Simulation summary

At the rVV10 level, NbTiHfSe<sub>6</sub> (R3) shows a B<sub>0</sub> of 39 GPa. According to DFT-PBEsol, VTa2W3 (P4/mmm) has a B<sub>0</sub> of 262 GPa. At the PET-MAD-S 1.6 (machine-learned potential) level, ZnCaLiF<sub>6</sub> (P312) shows a B<sub>0</sub> of 66 GPa. According to DFT-PBEsol, CaFe2S4 (I4/m) has a B<sub>0</sub> of 29 GPa.